SnSSe (S-Sn-Se from the bottom) on ZrS₂ bilayer in AbC BcA stacking, registry given bottom first, anions in caps, strained to a shared lattice constant a | rev-vdW-DF2 (remark: not checked against measurements; sensitive to the choice of valence shells) | ΔE relative to AbC AbC stacking: 20.72 meV per unit cell | interlayer spacing d (between the facing atomic planes): 3.021 Å
PtSSe (S-Pt-Se from the bottom) on PtSe₂ bilayer with the top layer displaced halfway from the AbC AbC toward the AbC BcA stacking, registry given bottom first, anions in caps, strained to a shared lattice constant a | rev-vdW-DF2 (remark: not checked against measurements; sensitive to the choice of valence shells) | ΔE relative to AbC AbC stacking: 73.67 meV per unit cell | interlayer spacing d (between the facing atomic planes): 2.944 Å